Simulation summary

With optB88-vdW//rev-vdW-DF2, we obtain for Cp adsorbed on Ir(211) (remark: the same calculation in rev-vdW-DF2 missed its lab check) a formation energy (against CH4(g) and H2(g)) of 3.28 eV. Calculations on the cyclic adsorbate cyclo[C(CHCH3)CHCHCHCHCH] on a Ru(0001) slab with rev-vdW-DF2 (remark: this method missed its lab check) yield a formation energy (against CH4(g) and H2(g)) of 4.89 eV.